At the HSE06 ΔSCF on r²SCAN+rVV10 geometries level, a surface Al atom (bonded to 4 O, and to Cl of the adsorbate; 3.1 Å below the adsorbate-free surface's top heavy atom) beside reacted HfCl4 (split into Cl3Hf (on F and O) and Cl (on Al)) on F/a-Al₂O₃ at 7.2 F atoms nm⁻² (surface coverage 0.90 nm⁻²) (remark: its lab check passed, but had no case like this; one small patch, and a learned potential made the glass; the surface is metastable, as it has a lower form; other products may be lower) shows an Al 2p3/2 relative binding energy (substrate line set to zero) of -0.34 eV.